| Compound | Space group | Theory | Volume [Å³/atom] |
|---|---|---|---|
| Y3CoO6 | Cmc21 | HSE06 hybrid DFT | 13.2 |